bare NiAl(110), ordered monolayer of the thiol C12H23F3S (R-SH → RS* + ½ H2, R = 12,12,12-trifluorododecyl), 3.46 molecules per nm², 2 per cell
functional: rev-vdW-DF2
number of gauche bonds in the tails: 0 per cell
mean number of bonds to the surface: 2 per molecule
mean bond length from the molecule's S to the surface's Ni: 2.29 Å
mean bond length from the molecule's S to the surface's Al: 2.37 Å

pristine Ti(0001), ordered monolayer of the thiol C10H5F17S (R-SH → RS* + ½ H2, R = 1H,1H,2H,2H-perfluorodecyl), 2.25 molecules per square nanometre, with 1 in the computational cell
functional: rev-vdW-DF2
remark: r2SCAN+rVV10's magnetism here may be an artefact; without spin, though the layer may be magnetic
number of gauche bonds in the tails: 0 per cell
mean number of bonds to the surface: 4 per molecule
mean bond length from the molecule's S to the surface's Ti: 2.54 Å

bare RuO2(110), ordered monolayer of the thiol C12H26S (R-SH → RS* + H*, R = dodecyl, H* on a surface anion), 5.1 molecules per nm², 2 per cell
functional: rev-vdW-DF2
remark: r2SCAN+rVV10's magnetism here may be an artefact; a packing that reacted further is lower, so the layer may not last; without spin, though the layer may be magnetic
number of gauche bonds in the tails: 0 per cell
mean number of bonds to the surface: 1 per molecule
mean bond length from the molecule's S to the surface's Ru: 2.32 Å

pristine Ru(0001), ordered monolayer of the phosphonic acid C6H6F9O3P (R-PO(OH)2 → RPO3H* + ½ H2, R = 1H,1H,2H,2H-perfluorohexyl), 2.27 molecules per square nanometre, with 1 in the computational cell
functional: rev-vdW-DF2
number of gauche bonds in the tails: 0 per cell
mean number of bonds to the surface: 3 per molecule
mean bond length from the molecule's O to the surface's Ru: 2.22 Å

pristine Cu(110), ordered monolayer of the phosphonic acid C12H27O3P (R-PO(OH)2 → RPO3H* + ½ H2, R = dodecyl), 3.72 molecules per square nanometre, with 1 in the computational cell
functional: rev-vdW-DF2
number of gauche bonds in the tails: 0 per cell
mean number of bonds to the surface: 3 per molecule
mean bond length from the molecule's O to the surface's Cu: 2.06 Å

pristine Ag(111), ordered monolayer of the phosphonic acid C4H11O3P (R-PO(OH)2 → RPO3* + H2, R = butyl), 4.63 molecules per square nanometre, with 1 in the computational cell
functional: rev-vdW-DF2
number of gauche bonds in the tails: 0 per cell
mean number of bonds to the surface: 7 per molecule
mean bond length from the molecule's O to the surface's Ag: 2.40 Å

bare (100)-oriented TiC surface, ordered monolayer of the thiol C18H38S (R-SH → RS* + ½ H2, R = octadecyl), 4.29 molecules per square nanometre, with 2 in the computational cell
functional: rev-vdW-DF2
number of gauche bonds in the tails: 0 per cell
mean number of bonds to the surface: 3 per molecule
mean bond length from the molecule's S to the surface's C: 1.82 Å
mean bond length from the molecule's S to the surface's Ti: 2.56 Å

bare (10-10)-oriented GaN surface, ordered monolayer of the amine C8H19N (R-NH2 → RNH2*, R = octyl), 3.04 molecules per square nanometre, with 1 in the computational cell
functional: rev-vdW-DF2
remark: protons moved, so the layer isn't quite the equation's product
number of gauche bonds in the tails: 0 per cell
mean number of bonds to the surface: 1 per molecule
bond length from the molecule's N to the surface's Ga: 1.90 Å